Computed values

r2SCAN meta-GGA gives the (11-20) surface of hexagonal MoRu2Co [P-6m2] (5.4 Å thick) a surface energy σ of 2.7 J m⁻².